r2SCAN+rVV10 gives PbBi2S4 [C2/m] a D_calc of 6.80 g/cm³, an E_hull (compound itself excluded from the hull) of 23 meV atom⁻¹ and a cohesion energy of 3.42 eV atom⁻¹. In the lab, PbBi2S4 (galenabismuthite, Pnma) shows a density of 7.04 g/cm³ (298 K).